Crystal	Space group	Method	Remark	Result
SrSnSSe	Pmm2	GGA-PBEsol	doubtful: the gap is so narrow that the bands may be inverted	hole effective mass mh* harmonically averaged over directions 0.079 m_e
V₃Zr₃C₅N	P4/mmm	HSE	-	near-Fermi-level density of states (DOS, window half-width ≈ 0.4 eV) 0.250 states/eV per atom; maximum spin magnetic moment on a single atom 1.138 μB